Calculated properties

CaMnSi [P4/nmm], (100) surface, 3.9 Å film by GGA-PBE -> average nearest-neighbor distance ⟨dNN⟩ 2.558 Å, film thickness (nucleus to nucleus) 2.347 Å, smallest interatomic separation 2.388 Å
hafnium(IV) sulfide (HfS2) [P63/mmc], 2D form, 4-layer-thick film by rev-vdW-DF2 -> average nearest-neighbor distance ⟨dNN⟩ 2.563 Å, out-of-plane distance between the outermost atoms 21.71 Å, mean spacing of neighbouring layers 6.192 Å
Nb2Cr2CN [P21/m], (010) facet, 7.6-Å-thick slab by GGA-PBEsol (remark: doubtful) -> average nearest-neighbor distance ⟨dNN⟩ 2.006 Å, film thickness (nucleus to nucleus) 6.275 Å, smallest interatomic separation 1.891 Å
zinc-blende HfC [F-43m], (110) surface, 14.1 Å film by GGA-PBEsol -> average nearest-neighbor distance ⟨dNN⟩ 2.127 Å, film thickness (nucleus to nucleus) 12.24 Å, smallest interatomic separation 2.082 Å
Ag [Fm-3m], (110) surface, 8.8 Å film by GGA-PBE -> average nearest-neighbor distance ⟨dNN⟩ 2.870 Å, film thickness (nucleus to nucleus) 7.163 Å, smallest interatomic separation 2.868 Å
boron nitride (BN) [P-6m2], 2D form, 2-layer-thick film by r2SCAN+rVV10 -> average nearest-neighbor distance ⟨dNN⟩ 1.443 Å, out-of-plane distance between the outermost atoms 3.292 Å, mean spacing of neighbouring layers 3.290 Å
PdNiGeSi [Pmn21], (100) facet, 7.0-Å-thick slab by GGA-PBE -> average nearest-neighbor distance ⟨dNN⟩ 2.340 Å, film thickness (nucleus to nucleus) 5.129 Å, smallest interatomic separation 2.270 Å
TaVC2 [P4/mmm], (110) facet, 8.7-Å-thick slab by GGA-PBE -> average nearest-neighbor distance ⟨dNN⟩ 2.074 Å, film thickness (nucleus to nucleus) 6.636 Å, smallest interatomic separation 1.937 Å